DFT results

At the r2SCAN shifted to the HSE06 gap level, La2CrN4 (Pnma) shows a RI at 589 nm (along a) of 3.24, a n (E ∥ b, λ = 589 nm) of 3.06 and a refractive index along the c axis at 589 nm of 3.01.

At the r2SCAN shifted to the HSE06 gap level, TiO5S (C2/c, No. 15) shows a RI at 589 nm (vibration direction 31° from a) of 1.87, a n (E ∥ b, λ = 589 nm) of 1.99 and a refractive index (589 nm, 31° from c) of 2.10.

According to r2SCAN+U shifted to the HSE06 gap, MoMgF6 (P-31c, No. 163) has a refractive index at 589 nm (E ⊥ c) of 1.58 and a refractive index along the c axis at 589 nm of 1.60.

According to r2SCAN+rVV10 shifted to the HSE06 gap, Tl2TiI4Cl2 (C2/m) has a RI at 589 nm (vibration direction 34° from a) of 2.84, a refractive index (589 nm, 42° from c) of 3.13 and a n (E ∥ b, λ = 589 nm) of 3.50.

According to r2SCAN shifted to the HSE06 gap, Ga10Pb3GeO20 (C2/m, No. 12) has a RI at 589 nm (vibration direction 20° from a) of 1.97, a n (E ∥ b, λ = 589 nm) of 1.97 and a refractive index (589 nm, 39° from c) of 1.99.

According to r2SCAN+rVV10 shifted to the HSE06 gap, C11H9F2N5OS (P-1, No. 2) has a RI at 589 nm (vibration direction 39° from a) of 1.59, a refractive index at 589 nm for light polarized at 41° to b of 1.94 and a refractive index (589 nm, 46° from c) of 2.83.

According to r2SCAN+rVV10 shifted to the HSE06 gap, PbCs2Br3F (Immm, No. 71) has a RI at 589 nm (along a) of 1.74, a n (E ∥ b, λ = 589 nm) of 2.04 and a refractive index along the c axis at 589 nm of 1.91.

At the r2SCAN shifted to the HSE06 gap level, RbLaS2O8 (P2/c, No. 13) shows a refractive index (589 nm, 21° from c) of 1.56, a n (E ∥ b, λ = 589 nm) of 1.59 and a RI at 589 nm (vibration direction 16° from a) of 1.60.

At the r2SCAN shifted to the HSE06 gap level, ZnCuAs2O7 (P2_1/c, No. 14) shows a refractive index (589 nm, 44° from c) of 1.74, a RI at 589 nm (vibration direction 21° from a) of 1.85 and a n (E ∥ b, λ = 589 nm) of 1.87.

According to r2SCAN shifted to the HSE06 gap, Be2RaN2 (I4/mcm, No. 140) has a refractive index at 589 nm (E ⊥ c) of 2.33 and a refractive index along the c axis at 589 nm of 2.46.

According to r2SCAN shifted to the HSE06 gap, Na3Ti2O10P2F (Fmm2, No. 42) has a RI at 589 nm (along a) of 1.69, a n (E ∥ b, λ = 589 nm) of 1.80 and a refractive index along the c axis at 589 nm of 1.69.

According to r2SCAN+U shifted to the HSE06 gap, BaV10O15 (Cmce) has a RI at 589 nm (along a) of 3.00, a n (E ∥ b, λ = 589 nm) of 2.86 and a refractive index along the c axis at 589 nm of 3.66.

At the r2SCAN+rVV10 shifted to the HSE06 gap level, Hf2K2S5 (C2/c, No. 15) shows a refractive index n for 589 nm light polarised normal to (001) of 2.36, a n (E ∥ b, λ = 589 nm) of 2.36 and a RI at 589 nm (along a) of 2.44.

According to r2SCAN+U shifted to the HSE06 gap, K2FeAs2O8 (P-3, No. 147) has a refractive index at 589 nm (E ⊥ c) of 2.78 and a refractive index along the c axis at 589 nm of 2.12.

According to r2SCAN shifted to the HSE06 gap, Np2O(PO4)2 (Cmce) has a RI at 589 nm (along a) of 1.70, a n (E ∥ b, λ = 589 nm) of 1.87 and a refractive index along the c axis at 589 nm of 1.77.

At the r2SCAN shifted to the HSE06 gap level, AgAlS2O8 (C2/m, No. 12) shows a n (E ∥ b, λ = 589 nm) of 1.63, a RI at 589 nm (vibration direction 14° from a) of 1.64 and a refractive index (589 nm, 13° from c) of 1.66.

According to r2SCAN shifted to the HSE06 gap, Pu3InTl2O12 (C2, No. 5) has a refractive index (589 nm, 22° from c) of 2.32, a RI at 589 nm (vibration direction 54° from a) of 2.42 and a n (E ∥ b, λ = 589 nm) of 3.30.

At the r2SCAN+rVV10 shifted to the HSE06 gap level, C8H17N3O5 (P2_1, No. 4) shows a n (E ∥ b, λ = 589 nm) of 1.56, a refractive index (589 nm, 46° from c) of 1.58 and a RI at 589 nm (vibration direction 34° from a) of 1.62.

Measurements on InCuS2 (I-42d) find a refractive index of 2.5366 (at 10000 nm, in the basal plane) and a refractive index of 2.7713 (at 900 nm, along c). At the r2SCAN shifted to the HSE06 gap level, InCuS2 (R3m, No. 160) shows a refractive index at 589 nm (E ⊥ c) of 3.12 and a refractive index along the c axis at 589 nm of 3.09.

At the r2SCAN+rVV10 shifted to the HSE06 gap level, PuSm3Cs3S8 (R-3m, No. 166) shows a refractive index at 589 nm (E ⊥ c) of 2.46 and a refractive index along the c axis at 589 nm of 2.12.

At the r2SCAN+rVV10 shifted to the HSE06 gap level, YInTe2 (P2/m) shows a n (E ∥ b, λ = 589 nm) of 3.56, a refractive index n for 589 nm light polarised normal to (001) of 4.13 and a RI at 589 nm (along a) of 4.57.

According to r2SCAN shifted to the HSE06 gap, HfAgKS3 (P2_1/m, No. 11) has a RI at 589 nm (vibration direction 23° from a) of 2.42, a n (E ∥ b, λ = 589 nm) of 2.71 and a refractive index (589 nm, 42° from c) of 2.73.

According to r2SCAN shifted to the HSE06 gap, Pt2AgSe4 (P2/m, No. 10) has a RI at 589 nm (vibration direction 54° from a) of 4.34, a refractive index (589 nm, 26° from c) of 4.99 and a n (E ∥ b, λ = 589 nm) of 4.54.

At the r2SCAN shifted to the HSE06 gap level, NaBaB5O9 (P21/c) shows a n(589 nm) nearly ⊥ ab of 1.57, a RI at 589 nm (vibration direction 3° from a) of 1.61 and a n (E ∥ b, λ = 589 nm) of 1.61.